DFT results

Calculations on Ca2Mg2N (space group R-3m) with vdW-DF3-opt2 yield a ΔHf of -0.53 eV atom⁻¹.